We ran PBEsol ΔSCF on r2SCAN+rVV10 geometries on a C atom (in C9H24HfN3; bonded to 3 H and N; one of 3 alike) of the adsorbed product of the step O-H* + Hf(NEtMe)4 → O-Hf(NEtMe)3* + HNEtMe on HfO₂(1̄11) (monoclinic, hydroxylated, 2.3 terminal OH nm⁻² + 2.3 bridging OH nm⁻²) (coverage 0.76 per nm²) (remark: its lab check passed, but had no case like this; the product may have lower forms) and found that its carbon 1s ionisation energy referred to the adsorbate-free surface's vacuum level after calibration against a single measured line is 290.64 eV.

We ran LAK with a full core hole on r2SCAN geometries on an O atom (of a hydroxyl; neighbours Ga at 1.89 Å (which has 4 O), Zn at 2.01 Å (5 O); H at 0.971 Å; 0.97 Å from the defect) at interstitial H (charge +1; as a hydroxyl; nearest metals Zn at 2.2 Å, Ga at 2.4 Å, In at 2.7 Å, Ga at 2.8 Å and In at 2.9 Å) in glassy InGaZnO₄ (1 eV broadening, energy scale calibrated to ZnO's measured peak) (remark: not checked against measurements; a learned potential made the glass) and found that its O K-edge absorption cross section at the 1st of 2 peaks is 1.29 Mb and its O K-edge XAS intensity at the top of peak 2 of 2 (as a cross section) is 0.40 Mb.

When the Cl + Ar system (two neutral atoms in free space) (lowest electronic state found) is calculated with scalar-relativistic r2SCAN, the relative energy E_rel of the second-lowest vs. the lowest electronic configuration found at 0.15 Å is 0.96 eV, the relative energy E_rel of the second-lowest vs. the lowest electronic configuration found at 0.2 Å is 0.81 eV, the relative energy E_rel of the second-lowest vs. the lowest electronic configuration found at 0.25 Å is 0.29 eV, the relative energy E_rel of the second-lowest vs. the lowest electronic configuration found at 0.3 Å is 0.15 eV, the relative energy E_rel of the second-lowest vs. the lowest electronic configuration found at 0.35 Å is 0.52 eV and the relative energy E_rel of the second-lowest vs. the lowest electronic configuration found at 0.4 Å is 0.11 eV.

We ran RPBE on the bcc Mo(110)/H/bcc Mo(110) junction with 7.1 H atoms per nm² (listed from the bottom up, close-packed rows parallel) (remark: the same calculation in r2SCAN missed its lab check; an idealized interface) and found that its work of separation at the weakest cut is 3.84 J m-2.

When the reaction O-H* + Ru(EtCp)2 → O-Ru(EtCp)* + EtCpH (Ru(EtCp)2 = bis(ethylcyclopentadienyl)ruthenium) at a full inhibitor layer of pyridine (bound by pyridine + H* → C5H6N*; 1.4 per nm²), less one molecule per cell, on a-TiO₂ (4.1 OH/nm²) (1.46 nm² cell, gas at 10 Pa) is calculated with transition-state theory on rev-vdW-DF2//r2SCAN+rVV10 (remark: not checked against measurements; one patch of a glass that a learned potential made; with estimated vibrations), the log10 of the site-normalised net rate (s⁻¹) at 150 °C, parallel reactions not considered is -12.9, the log10 of the site-normalised net rate (s⁻¹) at 250 °C, parallel reactions not considered is -10.7 and the log10 of the site-normalised net rate (s⁻¹) at 350 °C, parallel reactions not considered is -9.2.

When the reaction Zn(N(CH3)2)(C2H5)* → Zn(C2H5)* + N(CH3)2* on W(110) is calculated with optB88-vdW//rev-vdW-DF2 (remark: the same calculation in rev-vdW-DF2 missed its lab check; no saddle, as the path falls straight to the products; the top lies below the separated reactants or products), the ΔE_max of the proposed path vs. adsorbed reactant is -0.11 eV and the maximum energy along the proposed reaction path, relative to the gas-phase reactant is -2.94 eV.

We ran r2SCAN molecular dynamics on the Si PKA in Si (Fd3̄m, No. 227) (bonded to 4 Si, 144-atom cell at 0 K, kicked about 3° off [221], 19° from pointing at a bonded neighbour, on a line that passes 0.8 Å from the Si atom 2.2 Å ahead) (remark: not checked against measurements; may be too low, as the damage wasn't relaxed; from the kinematics of one head-on collision with a free atom) and found that its lowest H ion impact energy that can deliver the threshold recoil for any residual damage is 112 eV, its lowest He ion impact energy that can deliver the threshold recoil for any residual damage is 34.3 eV, its lowest B ion impact energy that can deliver the threshold recoil for any residual damage is 18.7 eV, its lowest F ion impact energy that can deliver the threshold recoil for any residual damage is 15.6 eV, its lowest Ar ion impact energy that can deliver the threshold recoil for any residual damage is 15.5 eV and its lowest As ion impact energy that can deliver the threshold recoil for any residual damage is 18.9 eV.

When a freestanding Hf₀.₅Zr₀.₅O₂ membrane with (011) faces and 8 cation layers, derived from the polar oIII polymorph (Pca2_1) (polar axis c, Hf and Zr in alternate planes, at -1.5% biaxial strain, bare, faces named by its polarization as cut) is calculated with r2SCAN+rVV10 (remark: not checked against measurements), the xx component of the bulk stress tensor at equal strain (x along the 5.17 Å in-plane cell vector, positive for tension) is -6.62 GPa, the normal stress in the film plane at 90° to the 5.17 Å cell edge for bulk material under identical strain (compression negative) is -5.50 GPa and the in-plane shear stress along the 5.17 Å cell axis (absolute value, bulk reference at the same strain) is 0.04 GPa.

When Mo(CO)6 adsorbed on a full inhibitor layer of trimethoxy(phenyl)silane (bound by SiPh(OMe)3 + H* → SiC8H11O2* + CH4O; 2.1 per nm²) on amorphous SiO2 with 4.1 OH per nm² (1.45 nm² cell) is calculated with transition-state theory on ωB97M-V//r2SCAN+rVV10 (remark: not checked against measurements; one patch of a glass that a learned potential made; the slab has a lower form; with estimated vibrations), the Arrhenius parameter Ea of molecular desorption at 250 °C is 0.54 eV, the base-10 logarithm of the rate constant for desorption of the intact molecule in s⁻¹ at 150 °C is 9.9, the base-10 logarithm of the rate constant for desorption of the intact molecule in s⁻¹ at 250 °C is 11.2 and the base-10 logarithm of the rate constant for desorption of the intact molecule in s⁻¹ at 350 °C is 12.0.

When a surface O atom (bonded to H and Si; 0.4 Å below the surface's top heavy atom) of amorphous Si2N2O with 1.7 NH2, 3.4 OH and 3.4 NH per nm² is calculated with r2SCAN on r2SCAN+rVV10 geometries (remark: one small patch, and a learned potential made the glass; the surface is metastable, as it has a lower form), the initial-state Bader charge of O (no core hole) is -1.46 e and the Q_Bader of O (final state, incl. core-hole charge) is -0.85 e.

We ran DFT-PBEsol on the orthorhombic antipolar polymorph of ZrO₂ with Pbca symmetry (clamped to the polar phase's (111) plane at +2% biaxial strain, in its own lowest orientation) (remark: not checked against measurements) and found that its shortest pseudocubic lattice parameter is 5.075 Å, its intermediate pseudocubic lattice parameter is 5.108 Å and its longest edge of the pseudocubic cell is 5.293 Å.

We ran HSE06 on r2SCAN geometries on a Ga atom (bonded to 4 O; 3.48 Å from the defect) at interstitial H (charge -1; as H on metal; nearest metals Ga at 1.7 Å, In at 2.0 Å, Ga at 3.3 Å, In at 3.3 Å and In at 3.4 Å) in amorphous In-Ga oxide (In:Ga = 1:1) (remark: such values missed their lab check; a learned potential made the glass; usually not the lowest form at this charge) and found that its ⁷¹Ga QCC (C_Q) is 21.4 MHz.

We ran ωB97M-V/SMD//B3LYP-D4 on the second transition state in the aqueous cleavage of the Ge-N bond of Ge(OH)3-NHGeH3 (a cluster model of germanium oxynitride) by HF2⁻ (3 further explicit waters, etchant at 1 mol/L, associative path; at this point: Ge-F forms) and found that its WBI(Ge–N_leaving) is 0.49, its IAO charge on the central Ge atom is 1.70 e, its intrinsic atomic orbital (IAO) charge of the departing nitrogen is -0.86 e and its WBI(Ge–F, forming) is 0.14.

When a Ga atom (bonded to 5 O; 3.52 Å from the defect) at interstitial H (charge +1; as a hydroxyl; nearest metals In at 2.4 Å, Ga at 2.5 Å, In at 2.6 Å, Ga at 3.0 Å and Ga at 3.4 Å) in amorphous In-Ga-O with In:Ga = 1:5 is calculated with DFT-r2SCAN (remark: not checked against measurements; a learned potential made the glass; without the cell's charged background, about 0.2 eV higher per unit of positive charge; with the core hole its sign may differ), the ΔEB(Ga 1s, initial state) with respect to the pristine-film Ga average is 0.02 eV and the ΔEB(Ga 1s, initial state) with respect to the same site in the defect-free cell is 0.01 eV.

When the reaction [C4H9S]* + Mo(PhEt)2 → [C4H9S]Mo(PhEt)* + PhEt (Mo(PhEt)2 = bis(ethylbenzene)molybdenum) at a full inhibitor layer of butanethiol (bound by BuSH → C4H9S* + ½ H2; 5.6 per nm²), less one molecule per cell, on bare TiN(100) (1.78 nm² cell) is calculated with rev-vdW-DF2//r2SCAN+rVV10 (remark: not checked against measurements; a structure isn't fully relaxed; from a constrained structure, not a true saddle; the reference layer relaxed to a lower form), the ΔE‡ relative to the separated reactants is 3.10 eV.

When BC(ads) on NiAl(110) with Al/Ni termination is calculated with rev-vdW-DF2 (remark: this method missed its lab check), the E_f [BH₃(g)/CH₄(g)/H₂(g) reference] is 1.63 eV.